When CdMg6Se3Te4 (R3m) is calculated with PET-OMat-S (machine-learned potential), the B$_{0}$ is 38 GPa.